{"compound": "monoclinic hafnium oxide", "system": "Ru on the Hf site (RuHf), charge -3, spin 1/2, about C1 symmetry, nucleus: O with 3 Hf at 2.05 to 2.15 Å, 3.11 Å from the atom with the most spin", "method": "r²SCAN on HSE06 geometries", "remark": "this charge is never the stable one; in a test radical the isotropic part was over 25% off the all-electron value", "a_iso(¹⁷O) [MHz]": -11.4, "A_dip(¹⁷O) (A∥ = A_iso + 2A_dip) [MHz]": -3.12}
{"compound": "α-quartz silica", "space_group": "P3₂21", "system": "oxygen divacancy (VO–VO), charge +1, spin 1/2, about C1 symmetry, nucleus: O with 2 Si at 1.61 to 1.64 Å, 1.64 Å from the atom with the most spin, the lower in isotropic coupling's size of 2 such", "method": "PBEsol on HSE06 geometries", "remark": "this charge is never the stable one", "a_iso(¹⁷O) [MHz]": -15.9, "A_dip(¹⁷O) (A∥ = A_iso + 2A_dip) [MHz]": -10.8, "¹⁷O quadrupole coupling constant [MHz]": -5.17, "net spin within the atom's Voronoi cell [electrons]": 0.069}
{"compound": "monoclinic ZrO2", "space_group": "P21/c", "system": "Sb on Zr's site, charge 0, spin 1/2, about C1 symmetry, nucleus: O with 3 Zr at 2.15 to 2.27 Å and 1 Sb at 2.28 Å, 2.28 Å from the atom with the most spin", "method": "PBEsol on HSE06 geometries", "remark": "this charge is never the stable one", "a_iso(¹⁷O) [MHz]": -36.5, "A_dip(¹⁷O) (A∥ = A_iso + 2A_dip) [MHz]": -8.12, "¹⁷O quadrupole coupling constant [MHz]": -2.50, "net spin within the atom's Voronoi cell [electrons]": 0.062}
{"compound": "beta-gallium oxide", "system": "N–N defect pair (NO–NO), charge +1, spin 1/2, on the O site with 3 Ga at a mean 1.87 Å and the O site with 3 Ga at a mean 1.87 Å, about C2h symmetry, nucleus: O with 3 Ga at 1.84 to 1.95 Å, 3.18 Å from the atom with the most spin, mean of 4 alike", "method": "hybrid DFT (HSE06)", "remark": "this charge is never the stable one", "a_iso(¹⁷O) [MHz]": -1.56, "A_dip(¹⁷O) (A∥ = A_iso + 2A_dip) [MHz]": -2.67, "¹⁷O quadrupole coupling constant [MHz]": 5.34, "electric field gradient asymmetry parameter": 0.35, "net spin within the atom's Voronoi cell [electrons]": 0.014, "l = 1 component of the spin population in the atom's PAW sphere [electrons]": 0.013}
{"compound": "rutile (titanium dioxide)", "system": "Fe on the Ti site (FeTi), charge +1, spin 3/2, about C2v symmetry, nucleus: O with 1 Fe at 1.77 Å and 2 Ti at 2.11 Å, 1.77 Å from the atom with the most spin", "method": "hybrid DFT (HSE06)", "remark": "this charge is never the stable one; the ground state is unsure", "a_iso(¹⁷O) [MHz]": -5.40, "A_dip(¹⁷O) (A∥ = A_iso + 2A_dip) [MHz]": 10.8, "¹⁷O quadrupole coupling constant [MHz]": -8.71, "electric field gradient asymmetry parameter": 0.21, "net spin within the atom's Voronoi cell [electrons]": 0.036, "N_s↑ − N_s↓ in the atom's PAW sphere [electrons]": 0.002}
{"compound": "InGaZnO4", "space_group": "P2/m", "system": "vanadium (V, which isn't a vacancy) on Ga's site, Ga and Zn ordered in rows, charge +1, spin 1/2, about Cs symmetry, nucleus: O with 1 Ga at 1.87 Å, 2 Zn at 2.02 Å and 1 V at 2.12 Å, 2.12 Å from the atom with the most spin", "method": "DD-PBE0 on HSE06 geometries", "a_iso(¹⁷O) [MHz]": 2.52, "A_dip(¹⁷O) (A∥ = A_iso + 2A_dip) [MHz]": -1.05, "¹⁷O quadrupole coupling constant [MHz]": -2.54, "net spin within the atom's Voronoi cell [electrons]": 0.005}
{"compound": "α-Al2O3", "space_group": "R-3c", "system": "C on Al's site next to a vacancy of O, charge 0, spin 1/2, about C1 symmetry, nucleus: O with 4 Al at 1.80 to 2.03 Å, 2.41 Å from the atom with the most spin", "method": "DD-PBE0 on HSE06 geometries", "remark": "this charge is never the stable one", "a_iso(¹⁷O) [MHz]": -17.0, "A_dip(¹⁷O) (A∥ = A_iso + 2A_dip) [MHz]": -6.33, "¹⁷O quadrupole coupling constant [MHz]": 2.74, "net spin within the atom's Voronoi cell [electrons]": 0.038}
{"compound": "sinoite (disilicon dinitride oxide)", "system": "Zn on the Si site (ZnSi), charge 0, spin 1, about C1 symmetry, nucleus: O with 2 Si at 1.61 to 1.63 Å, 2.66 Å from the atom with the most spin", "method": "DD-PBE0 on HSE06 geometries", "a_iso(¹⁷O) [MHz]": -6.67, "A_dip(¹⁷O) (A∥ = A_iso + 2A_dip) [MHz]": -1.99, "¹⁷O quadrupole coupling constant [MHz]": -5.21, "net spin within the atom's Voronoi cell [electrons]": 0.021}
{"compound": "HZO", "space_group": "Pc", "system": "Ge on the Hf site (GeHf), polar orthorhombic phase, Hf and Zr in alternate (001) planes, charge -1, spin 1/2, about C1 symmetry, nucleus: O with 1 Ge at 1.86 Å, 1 Hf at 2.14 Å and 1 Zr at 2.20 Å, 1.86 Å from the atom with the most spin", "method": "r²SCAN on HSE06 geometries", "remark": "this charge is never the stable one; in a test radical the isotropic part was over 25% off the all-electron value", "a_iso(¹⁷O) [MHz]": -73.4, "A_dip(¹⁷O) (A∥ = A_iso + 2A_dip) [MHz]": -16.8}
{"compound": "wurtzite zinc oxide", "space_group": "P6₃mc", "system": "N on the O site (NO), charge +1, spin 1, about C1 symmetry, nucleus: O with 4 Zn at 1.92 to 2.00 Å, 3.18 Å from the atom with the most spin", "method": "r²SCAN on HSE06 geometries", "remark": "this charge is never the stable one; in a test radical the isotropic part was over 25% off the all-electron value", "a_iso(¹⁷O) [MHz]": -4.38, "A_dip(¹⁷O) (A∥ = A_iso + 2A_dip) [MHz]": -4.58}
{"compound": "bixbyite indium oxide", "system": "Ga–vacancy defect pair (GaIn–VIn), charge 0, spin 1/2, on the In site with 6 O at a mean 2.19 Å and the In site with 6 O at a mean 2.19 Å, about C1 symmetry, nucleus: O with 1 O at 1.31 Å and 2 In at 2.44 to 2.47 Å, 1.31 Å from the atom with the most spin", "method": "hybrid DFT (HSE06)", "a_iso(¹⁷O) [MHz]": -48.0, "A_dip(¹⁷O) (A∥ = A_iso + 2A_dip) [MHz]": -81.5, "net spin within the atom's Voronoi cell [electrons]": 0.462, "N_s↑ − N_s↓ in the atom's PAW sphere [electrons]": 0.009, "l = 1 component of the spin population in the atom's PAW sphere [electrons]": 0.385}
{"compound": "diamond cubic silicon", "space_group": "Fd3̄m", "system": "vacancy–O defect pair (V_Si–Oᵢ), charge +1, spin 1/2, about C2v symmetry, nucleus: O with 2 Si at 1.71 Å, part of the defect, 3.23 Å from the atom with the most spin", "method": "PBEsol on HSE06 geometries", "remark": "another electronic state than HSE06's", "a_iso(¹⁷O) [MHz]": -35.3, "A_dip(¹⁷O) (A∥ = A_iso + 2A_dip) [MHz]": -0.07, "¹⁷O quadrupole coupling constant [MHz]": -6.23, "net spin within the atom's Voronoi cell [electrons]": 0.019}